compound; symmetry; method; V/N [Å^3/atom]
titanium orthosilicate; R3̄m, no. 166; SevenNet-l3i5 (machine-learned potential); 21.0